Simulation summary

NbMnCoPt in Pmmm / DFT (r2SCAN) / V_zz(Co): -0.70 ×10²¹ V/m² / EFG asymmetry parameter η at the Co site: 0.12 / size of the Co NMR quadrupolar coupling C_Q: 7.13 MHz / highest pure quadrupole resonance frequency of cobalt: 1.52 MHz